First-principles data

Task: estimate the r2SCAN+rVV10 result for a surface O atom (bonded to Si, and to Si of the adsorbate; level with the adsorbate-free surface's top heavy atom) beside the adsorbed product of the step O-SiH2I* + O3 → O-SiHI(OOOH)* (earlier: SiH2I2 binds at O-H and loses I as HI) on α-cristobalite SiO2 (101) with silanol number α_OH = 4.9 nm⁻² (single silanols) (adsorbate coverage of 0.61 per nm²) (remark: the product may have lower forms).
Answer: bond length O-Si 1.62 Å and bond length O-Si (to the adsorbate) 1.61 Å